First-principles data

hybrid DFT (HSE06) gives HgAl2SnP4 [No. 82] a volume of 22.6 Å³ per atom.
DFT (r2SCAN) predicts that CoTe2 [Pnma] has a root-mean-square Fermi velocity of 2.82 10⁵ m/s, a plasma frequency along a of 2.85 eV, a plasma frequency along b of 2.19 eV and a plasma frequency along c of 1.54 eV.
vdW-DF-cx gives 1T-hafnium(IV) selenide a volume of 24.4 Å³ per atom.
HSE06+D3 predicts that Te3O7 [C2/c] has a calculated least direct gap of 1.47 eV, a density of 6.47 g/cm³ and an energy above competing phases of 132 meV/atom.